Computed values

| compound | functional | remark | dissociation energy at 0 K [eV] |
|---|---|---|---|
| gas-phase dissociation TaCl4(OEt) → TaCl4 + OEt | PBE0-D3(BJ)//ωB97X-D3(BJ) | not checked against measurements; a structure keeps a stray imaginary mode | 3.94 |